## α-quartz SiO$_2$ in P3$_2$21, trigonal, N substitutional on O (NO), charge +1, spin 1, about C1 symmetry, nucleus: O with 2 Si at 1.59 to 1.63 Å, 2.57 Å from the atom with the most spin
HSE06 results
remark: HSE06, which gave the structure, may spread the hole too far
isotropic ¹⁷O hyperfine coupling a: -10.5 MHz
axial ¹⁷O hyperfine coupling b (A∥ = a + 2b): -3.96 MHz
quadrupole coupling eQVzz/h of ¹⁷O: -4.98 MHz
field-gradient asymmetry η: 0.26
net spin on the atom (in its Voronoi cell): 0.049 electrons
net s spin on the atom (in its PAW sphere): 0.003 electrons

## monoclinic HfO$_2$, La substitutional on Hf (LaHf), charge 0, spin 1/2, about C1 symmetry, nucleus: O with 2 Hf at 2.04 to 2.10 Å, 1 O at 2.10 Å and 1 La at 2.36 Å, with the most spin
DD-PBE0 on HSE06 geometries results
isotropic ¹⁷O hyperfine coupling a: -52.7 MHz
axial ¹⁷O hyperfine coupling b (A∥ = a + 2b): -80.2 MHz
quadrupole coupling eQVzz/h of ¹⁷O: -8.07 MHz
net spin on the atom (in its Voronoi cell): 0.483 electrons